Simulation summary

Within r2SCAN+D3(BJ)-ATM, orthorhombic BaCdLa2O5 [Immm] (at the lattice parameters of BaMgLa2O5) is found to have a lowest ω_opt(Γ) (< 0 if imaginary) of -214.3 cm^-1, a one-third of the trace of the high-frequency dielectric tensor of 4.458 and a n∞ (orientational average) of 2.111.
Na3As-type Na3Sb (pressure: 2 GPa) was studied in TPSSh, where its calculated minimum direct band gap equals 1.275 eV. As measured, Na3Sb (hexagonal, P63/mmc) has a band gap of 1.1 eV (n-type photocathode).